Simulation summary

| crystal | symmetry | system | measured | theory | remark | result |
|---|---|---|---|---|---|---|
| Hg2VF6 | Imma | - | - | r2SCAN+U | - | calculated band gap 1.47 eV |
| LiErO2 | I41/amd | - | - | DFT-HSE06 | 4f levels left out | calculated least direct gap 6.06 eV |
| reidite (zirconium orthosilicate) | - | - | - | DFT-r2SCAN | - | net magnetic moment 0.00 μB per atom |
| Ag₂RuTaO₆ | P2₁/c | - | - | DFT-r2SCAN | - | largest atomic moment 1.33 μB; magnetisation 0.00 T; size of the spin polarisation at Fermi level 0.0 %; lead of parallel spins over the best other order -122 meV per magnetic atom |
| NiFe₂F₆ | C2/m | - | - | r2SCAN+U | - | volume 11.6 Å³ per atom |
| Cd₃AsI₃ | Cm | - | - | DFT-r2SCAN | - | density 4.93 g/cm³; energy above competing phases 13 meV/atom; cohesive energy 1.94 eV/atom |
| Ca2Sn2Si3O12 | I41/acd | - | - | r2SCANh | - | calculated band gap 5.13 eV |
| KAlTe₂ | C2/c | - | - | DFT-HSE06 | - | calculated least direct gap 2.82 eV; calculated band gap with spin-orbit coupling 2.75 eV; density 3.68 g/cm³; energy above competing phases -66 meV/atom |
| K2IrBr2F4 | C2/m | - | - | DFT-r2SCAN | - | volume 22.3 Å³ per atom |
| uranium monosilicide | Cmcm | no spin | USi (phase not stated): formation enthalpy -20.2 kcal/mol (298 K) | DFT-r2SCAN | - | formation energy -0.07 eV per atom |
| IrBe | P2₁3 | - | - | DFT-PBE | - | volume 11.5 Å³ per atom |
| ZrH₄Si₂O₄ | P4̄m2 | - | - | r2SCAN+D4 | - | density 2.16 g/cm³; energy above competing phases 171 meV/atom |